With PBEsol, we obtain for In$_3$Al$_2$P$_2$N$_2$As (Pm) an alloy formation enthalpy from the R3m parent compounds In$_3$Al$_2$N$_4$As and In$_3$Al$_2$P$_4$As of 95.64 meV per atom.